According to r²SCAN on r²SCAN+rVV10 geometries, a free-standing (100) slab of polar orthorhombic (Pca21) ZrO2 with 6 cation layers (polarization axis c, 1×2 in-plane supercell, no surface passivation, 2 Zr replaced by In plus 1 O vacancy per 51 Å², substitution in the cation layer nearest the surface) (remark: not checked against measurements; the doped film is only metastable) has a doping energy per In atom, bixbyite In2O3 source and m-ZrO2 sink of 0.295 eV per In and a change in vacuum-level offset upon doping (face nearer the dopants minus far face) of -0.02 eV.